* BaAcZrNbON4 (space group P4mm): r²SCAN crystallographic density D$_x$ 7.20 g/cm³, signed distance to the hull of all other phases (positive above) 183 meV atom⁻¹, cohesive energy (E$_{coh}$) 6.09 eV/atom, total density of states (TDOS) at E$_F$ 0.15 per eV per atom
* NaSbO$_3$ (space group No. 63): r²SCAN crystallographic density D$_x$ 5.44 g/cm³, signed distance to the hull of all other phases (positive above) 52 meV atom⁻¹, cohesive energy (E$_{coh}$) 4.17 eV/atom; vs lab value: NaSbO3 (brizziite, R-3): density = 4.95 g/cm³ (calculated from X-ray cell)
* LiScCrAs2 (space group Pnma): r²SCAN+rVV10 crystallographic density D$_x$ 4.63 g/cm³, cohesive energy (E$_{coh}$) 3.94 eV/atom
* Zr$_3$N (space group No. 65): r²SCAN crystallographic density D$_x$ 6.57 g/cm³, cohesive energy (E$_{coh}$) 6.51 eV/atom, total density of states (TDOS) at E$_F$ 0.496 per eV per atom
* Cu$_2$NbO$_4$F (space group No. 28): r²SCAN crystallographic density D$_x$ 4.84 g/cm³, signed distance to the hull of all other phases (positive above) 80 meV atom⁻¹, cohesive energy (E$_{coh}$) 5.16 eV/atom
* ZnScO$_2$ (space group No. 156): r²SCAN crystallographic density D$_x$ 4.74 g/cm³, signed distance to the hull of all other phases (positive above) 79 meV atom⁻¹, cohesive energy (E$_{coh}$) 5.54 eV/atom, total density of states (TDOS) at E$_F$ 0.03 per eV per atom
* LiCaAs (space group No. 129): r²SCAN crystallographic density D$_x$ 3.26 g/cm³, signed distance to the hull of all other phases (positive above) 18 meV atom⁻¹, cohesive energy (E$_{coh}$) 3.39 eV/atom
* SrHI (space group No. 129): r²SCAN crystallographic density D$_x$ 4.36 g/cm³, signed distance to the hull of all other phases (positive above) -41 meV atom⁻¹, cohesive energy (E$_{coh}$) 3.16 eV/atom; vs lab value: density = 4.43 g/cm³ (PbClF type, 298 K)
* Mg$_2$InC (space group No. 11): r²SCAN crystallographic density D$_x$ 3.63 g/cm³, signed distance to the hull of all other phases (positive above) 52 meV atom⁻¹, cohesive energy (E$_{coh}$) 3.40 eV/atom, total density of states (TDOS) at E$_F$ 0.31 per eV per atom
* TaNbGe2As6 (space group R-3m): r²SCAN+rVV10 crystallographic density D$_x$ 6.55 g/cm³, signed distance to the hull of all other phases (positive above) 285 meV atom⁻¹, cohesive energy (E$_{coh}$) 4.26 eV/atom, total density of states (TDOS) at E$_F$ 0.47 per eV per atom
* LaZnO2 (space group P4/mmm): r²SCAN crystallographic density D$_x$ 7.07 g/cm³, signed distance to the hull of all other phases (positive above) 332 meV atom⁻¹, cohesive energy (E$_{coh}$) 5.15 eV/atom, total density of states (TDOS) at E$_F$ 0.28 per eV per atom
* Lu$_2$ZnO$_4$ (space group No. 44): r²SCAN crystallographic density D$_x$ 9.14 g/cm³, signed distance to the hull of all other phases (positive above) 39 meV atom⁻¹, cohesive energy (E$_{coh}$) 6.26 eV/atom
* MnWSiS$_6$ (space group No. 14): r²SCAN+rVV10 crystallographic density D$_x$ 4.01 g/cm³, signed distance to the hull of all other phases (positive above) 20 meV atom⁻¹, cohesive energy (E$_{coh}$) 4.71 eV/atom
* Sc2Sn2O5 (space group P2/c): r²SCAN+rVV10 crystallographic density D$_x$ 4.78 g/cm³, signed distance to the hull of all other phases (positive above) 78 meV atom⁻¹, cohesive energy (E$_{coh}$) 6.04 eV/atom
* Ni$_5$Si (space group No. 65): r²SCAN crystallographic density D$_x$ 8.51 g/cm³, signed distance to the hull of all other phases (positive above) 28 meV atom⁻¹, cohesive energy (E$_{coh}$) 4.92 eV/atom, total density of states (TDOS) at E$_F$ 0.82 per eV per atom
* MnFe$_2$IrO$_6$ (space group No. 146): r²SCAN+U crystallographic density D$_x$ 7.17 g/cm³, signed distance to the hull of all other phases (positive above) 81 meV atom⁻¹, total density of states (TDOS) at E$_F$ 0.20 per eV per atom
* Zn$_2$GaO$_3$(NO$_3$) (space group No. 36): r²SCAN+rVV10 crystallographic density D$_x$ 4.46 g/cm³, signed distance to the hull of all other phases (positive above) 75 meV atom⁻¹, cohesive energy (E$_{coh}$) 4.10 eV/atom
* Cs$_2$LiAlF$_6$ (space group No. 225): r²SCAN crystallographic density D$_x$ 4.50 g/cm³, signed distance to the hull of all other phases (positive above) 77 meV atom⁻¹, cohesive energy (E$_{coh}$) 4.56 eV/atom
* SrLaCuN2 (space group I41/amd): r²SCAN crystallographic density D$_x$ 5.92 g/cm³, signed distance to the hull of all other phases (positive above) -21 meV atom⁻¹, cohesive energy (E$_{coh}$) 4.80 eV/atom
* Mn$_2$IrAl (space group No. 62): r²SCAN crystallographic density D$_x$ 9.87 g/cm³, signed distance to the hull of all other phases (positive above) -9 meV atom⁻¹, cohesive energy (E$_{coh}$) 4.86 eV/atom, total density of states (TDOS) at E$_F$ 0.47 per eV per atom
* SnHg2Sc (space group I4/mmm): r²SCAN+rVV10 crystallographic density D$_x$ 10.70 g/cm³, cohesive energy (E$_{coh}$) 2.61 eV/atom, total density of states (TDOS) at E$_F$ 0.47 per eV per atom
* Ba$_9$B$_{60}$O$_{20}$ (space group No. 5): r²SCAN crystallographic density D$_x$ 4.14 g/cm³, signed distance to the hull of all other phases (positive above) 57 meV atom⁻¹, cohesive energy (E$_{coh}$) 6.31 eV/atom
* Ta$_3$N$_2$ (space group No. 194): r²SCAN crystallographic density D$_x$ 15.54 g/cm³, signed distance to the hull of all other phases (positive above) 158 meV atom⁻¹, cohesive energy (E$_{coh}$) 7.70 eV/atom, total density of states (TDOS) at E$_F$ 0.39 per eV per atom
* Zn3Ge3N4 (space group I212121): r²SCAN crystallographic density D$_x$ 6.09 g/cm³, signed distance to the hull of all other phases (positive above) 71 meV atom⁻¹, cohesive energy (E$_{coh}$) 3.72 eV/atom
* LaTiVO$_6$ (space group No. 33): r²SCAN crystallographic density D$_x$ 5.09 g/cm³, signed distance to the hull of all other phases (positive above) 88 meV atom⁻¹, cohesive energy (E$_{coh}$) 6.58 eV/atom
* Zr(CN2)2 (space group P4/nbm): r²SCAN+rVV10 crystallographic density D$_x$ 3.56 g/cm³, signed distance to the hull of all other phases (positive above) 182 meV atom⁻¹, cohesive energy (E$_{coh}$) 6.29 eV/atom
* FeIn$_2$Se$_3$S (space group No. 14): r²SCAN+rVV10 crystallographic density D$_x$ 5.44 g/cm³, signed distance to the hull of all other phases (positive above) 14 meV atom⁻¹, cohesive energy (E$_{coh}$) 3.68 eV/atom
* CoPt$_4$Zn$_5$ (space group No. 83): r²SCAN crystallographic density D$_x$ 14.09 g/cm³, cohesive energy (E$_{coh}$) 3.97 eV/atom, total density of states (TDOS) at E$_F$ 0.244 per eV per atom
* AgFeF$_5$ (space group No. 2): r²SCAN+U crystallographic density D$_x$ 4.39 g/cm³, signed distance to the hull of all other phases (positive above) 18 meV atom⁻¹
* AgBiCd$_2$S$_4$ (space group No. 65): r²SCAN crystallographic density D$_x$ 6.55 g/cm³, cohesive energy (E$_{coh}$) 2.90 eV/atom, total density of states (TDOS) at E$_F$ 0.061 per eV per atom
* LuMoGe (space group No. 62): r²SCAN crystallographic density D$_x$ 10.21 g/cm³, signed distance to the hull of all other phases (positive above) 24 meV atom⁻¹, cohesive energy (E$_{coh}$) 5.19 eV/atom, total density of states (TDOS) at E$_F$ 0.42 per eV per atom
* FeTa$_3$N$_6$ (space group No. 2): r²SCAN crystallographic density D$_x$ 9.16 g/cm³, signed distance to the hull of all other phases (positive above) 49 meV atom⁻¹, cohesive energy (E$_{coh}$) 6.73 eV/atom